Simulation summary

- Ti2NiSi (space group I-4m2): PET-OMat-S (machine-learned potential) lowest zone-center optical phonon frequency (negative if imaginary) 69.75 cm^-1
- YSc6InN8 (space group Cmmm), +4.5% biaxial strain in the (001) plane, other dimensions held: PET-OMAD-S (machine-learned potential) E_strain 64.10 meV/atom, avg. in-plane stress (+ = tension) 17.62 GPa